Simulation summary

HISS run on B_Si + H near the SiO2/Si(001) interface (model 3), d_int = 3.5 Å (in Si, from interface #1) (remark: one site in one model; shallow levels aren't counted) finished: stable defect charge at EF − EV = 0, with EV that of Si = 0.00 e, most stable charge state for a Fermi level at the Si conduction-band edge = -1 e
TASK run on missing nitrogen atom with 2 added hydrogen atoms near the Si(001)/Si3N4 interface, 3.7 angstroms inside the Si3N4 (amorphous) from interface 1 (remark: one site in one model; shallow levels aren't counted; the passivant doesn't stay bonded at the defect; the defect moves or rebonds away from this site) finished: stable defect charge at EF − EV = 0, with EV that of Si = 1 e, most stable charge state for a Fermi level at the Si conduction-band edge = -1 e